First-principles data

Formula, Space group, System, Functional, Remark, Result
orthorhombic sodium yttrium copper selenide NaY₂CuSe₄, Cmcm, -, r2SCAN meta-GGA, -, E_form -1.71 eV/atom
tetragonal magnesium thallium tin arsenide Mg₂TlSn₂As₅, P4̄, (111) surface, r2SCAN+rVV10, may be polar, surface energy 0.78 J/m^2
rhombohedral intermetallic Ti₄Ru₃, R3̄, (101̄1) surface, r2SCAN meta-GGA, -, surface energy 2.67 J/m^2
monoclinic scandium titanium carbide Sc₂Ti₈C₉, C2/m, -, r2SCAN meta-GGA, -, calculated bandgap 0.00 eV